crystal	space group	case	theory	remark	result
bare (111) face of Cu2O	-	surface Cu atom (bonded to O, and to Cl of the adsorbate; 0.8 Å below the adsorbate-free surface's top heavy atom; one of 2 alike) beside reacted Si2Cl6 (split into Cl4Si2 (on Cu and O) and 2 × Cl (on Cu)), coverage = 0.81/nm2	HSE06 ΔSCF on r2SCAN+rVV10 geometries	its lab check passed, but had no case like this; another termination may be more stable; the surface is metastable, as it has a lower form; its calibration, in a metal, may not carry over; other products may be lower; less sure for a transition metal in a compound	Cu 2p3/2 binding energy (referenced to the vacuum level of the adsorbate-free surface, calibrated to one measured line) 937.50 eV
Ti(0001) with 3.4×10¹⁴ I/cm² on its terrace	-	etch step *TiI2 + *I → TiI3(g) (the Ti is an adatom, and takes I from the terrace), 1.19 nm² supercell	RPBE//r2SCAN+rVV10	not checked against measurements; its electronic state is in doubt; r2SCAN+rVV10's magnetism here may be an artefact; the open-shell product is less sure; the product is barely a minimum	reaction energy of the product desorption step 3.29 eV
a-In–Ga–Zn–O with cation ratio In:Ga:Zn = 3:2:1	-	O atom (bonded to 2 In and 2 Ga; 2.36 Å from the defect) at interstitial H (charge +1; as a hydroxyl; nearest metals Ga at 2.4 Å, In at 2.6 Å, Ga at 2.7 Å, Ga at 2.7 Å and In at 3.2 Å)	HSE06 on r2SCAN geometries	such values missed their lab check; a learned potential made the glass	¹⁷O QCC (C_Q) -2.07 MHz
monoclinic ZrO2	P21/c	La on Zr's site next to interstitial H, in its lowest form at each charge	DFT (r2SCAN)	not checked against measurements	trace of the relaxation volume tensor for q = -2, EF at the VBM 16.5 Å^3; Ω_rel for q = -2 with EF at the conduction-band minimum 16.3 Å^3; linear strain dependence of the formation energy under in-plane biaxial tension on (001), defect charge -2, Fermi level pinned at the valence band edge -232 meV/%; first derivative of the defect formation energy with respect to tensile strain, [100] uniaxial stress, q = -2, Fermi level pinned at the top of the valence band -120 meV/%